Computed values

Calculations on Te_Sb at the Sb core of the 30° Shockley partial dislocation in GaSb [F4̄3m] (Burgers vector 1/6⟨112⟩, line along ⟨110⟩, glide plane (111), core structure: glide set, with its core atoms paired along the line, one defect per 17.3 Å of line) with r2SCAN yield a distance between Te and its closest neighboring atom at the core, charge -1 of 2.64 Å, a Löwdin charge on Te at the dislocation core in charge state -1 of 0.13 e, a separation between the most favourable binding site and the centre of the dislocation core in charge state -1 of 1.2 Å and an excess Voronoi cell volume in the defect-free core at its preferred segregation site (charge state -1) of 8.7 %.
Calculations on Te on the As sublattice at the Ga-terminated core of the Frank partial dislocation of vacancy character in GaAs [F4̄3m] (Burgers vector 1/3⟨111⟩, line along ⟨110⟩, fault plane (111), lowest core structure found, one defect per 16.0 Å of line) with r2SCAN yield a distance between Te and its closest neighboring atom at the core, charge +1 of 2.75 Å, a Löwdin charge on Te at the dislocation core in charge state +1 of 0.20 e, a separation between the most favourable binding site and the centre of the dislocation core in charge state +1 of 5.4 Å and an excess Voronoi cell volume in the defect-free core at its preferred segregation site (charge state +1) of 14.7 %.